[SevenNet-0 (machine-learned potential)] ordered Cd0.5Zn0.5O [P3m1, No. 156], (0001)-plane biaxial strain: -1.5%, cell clamped out of plane: energy relative to the unstrained cell = 4.700 meV/atom, mean in-plane stress, positive in tension = -3.542 GPa
[PBEsol] 4H-SiC [P63mc, No. 186], initially P63mc, polymorph 1: energy relative to the P3m1 structure = -0.56 meV/atom
[HSE06] CuAu-I ordered In0.5Ga0.5As [P-4m2, No. 115]: computed band gap = 0.47 eV; vs experiment: In0.5Ga0.5As (alloy, F-43m): band gap 0.75 eV
[PBEsol] Hg3SeTe2 [P-3m1, No. 164]: formation energy = -0.07 eV per atom
[r2SCAN] ordered NiGe0.125Si0.875 [Cm, No. 8], +0.8% equibiaxial strain in (001) (remark: doubtful): energy relative to the unstrained cell = 1.399 meV/atom
[PBE+D3(BJ)] VMoSe4 [P-6m2, No. 187], same cell size and shape as NbMoSe4: mean distance to the nearest neighbour = 2.521 Å, mean distance from the V site to its 6 nearest neighbours = 2.499 Å
[HSE06+D3(BJ)-ATM] layered hexagonal ScN: computed smallest direct gap = 2.311 eV; vs experiment: ScN (rock-salt, Fm-3m): smallest direct gap 2.1 eV
[MACE-MPA-0 (machine-learned potential)] NdLa [R-3m, No. 166]: volume = 36.2 Å³ per atom
[LDA] ZrSe2, isolated sheet (remark: without LO-TO splitting): highest zone-center phonon = 259 cm⁻¹
[PBE] PdNiGeSi [Pmn21, No. 31], -0.5% equibiaxial strain in (100): lattice constant a = 3.368 Å, lattice constant b = 5.698 Å, lattice constant c = 6.016 Å, density = 7.646 g/cm³, mean distance to the nearest neighbour = 2.406 Å, shortest distance from Pd to its first shell of neighbours = 2.454 Å
[LDA] PtCo3SnS2 [R-3m]: magnetic moment = 0.34 μB per atom
[PBEsol] Mn2FePtNi12 [Pmmm, No. 47], (010)-plane biaxial strain: +2%, cell clamped out of plane: density of states within about 0.4 eV of the Fermi level = 1.135 states/eV per atom, spin polarisation near the Fermi level = -32.40 %, largest spin moment on one atom = 3.349 μB, energy relative to the unstrained cell = 11.48 meV/atom, mean in-plane stress, positive in tension = 8.097 GPa
[PBEsol] Hf2ZrTiO8 [P2], +1% biaxial strain in the (001) plane: longest distance from Ti to its first shell of neighbours = 2.005 Å, strain normal to the (001) plane = -1.299 %
[PBEsol] tetragonal WSi2 [I4/mmm, No. 139]: lattice constant a = 3.204 Å, lattice constant c = 7.819 Å, density = 9.929 g/cm³, mean distance to the nearest neighbour = 2.595 Å, shortest distance from W to another atom = 2.609 Å; vs experiment: a = 3.2, c = 7.81 Å (C11b), density 9.87 g/cm³ (tetragonal, theoretical density)
[MACE-MPA-0 (machine-learned potential)] Pb3ZrTi2O9 [Cmm2]: lowest optical phonon at the zone centre (negative if imaginary) = 52.23 cm⁻¹
[MACE-MPA-0 (machine-learned potential)] ferroelectric RbH2PO4: formation energy = -2.01 eV per atom; vs experiment: RbH2PO4 (I-42d): formation enthalpy -1562.9 kJ/mol (298 K)
[PBE] WVSiN [Pmm2, No. 25] (remark: doubtful): density of states within about 0.2 eV of the Fermi level = 0.576 states/eV per atom, mean Fermi velocity = 2.677 10⁵ m/s
[PBE+D3(BJ)] ordered In0.5Ga0.5Se [R3m, No. 160]: volume = 26.8 Å³ per atom
[vdW-DF-C09] HfZr2GeO8 [P-4m2, No. 115] (remark: doubtful: it includes the strain energy of another functional's geometry): formation energy = -3.14 eV per atom
[GW (G₀W₀@PBEsol)] Na2CaOF2 [P4/mmm, No. 123], +1% equibiaxial strain in (001): computed smallest direct gap = 4.633 eV
[PBE] ordered MnSe0.75Te0.25 [Pmm2, No. 25]: lattice constant a = 3.856 Å, lattice constant b = 6.229 Å, lattice constant c = 6.687 Å, density = 6.040 g/cm³, mean distance to the nearest neighbour = 2.674 Å, shortest distance from Mn to its first shell of neighbours = 2.636 Å
[PBEsol] B5P3As2 [Imm2, No. 44]: computed smallest direct gap = 1.145 eV
[rev-vdW-DF2] VSbO3 [P4mm, No. 99] (remark: not the ground state): magnetic moment = 0.00 μB per atom
[PBEsol] LaMnZn2 [P4/mmm, No. 123], AFM, alternating (110) planes: volume = 18.4 Å³ per atom